- LiCr<sub>3</sub>O<sub>8</sub> (space group Pnnm): r²SCAN+U highest magnetic moment on any atom 2.36 Bohr magnetons, μ_0M_s 0.00 T, ferromagnetic stabilization energy relative to the lowest competing magnetic order -12 meV per magnetic atom